Task: estimate the HSE06 result for V_Al–V_O in θ-alumina (charge -2, spin 1/2, on the Al site with 4 O at a mean 1.77 Å and the O site with 3 Al at a mean 1.83 Å, about Cs symmetry, nucleus: Al with 5 O at 1.85 to 1.99 Å, with the most spin, mean of 2 alike) (remark: the isotropic part lacks core polarization).
Answer: aluminum-27 A-tensor principal value closest to zero 297 MHz, intermediate-magnitude principal value of the ²⁷Al hyperfine tensor 297 MHz and principal ²⁷Al hyperfine coupling of largest magnitude 354 MHz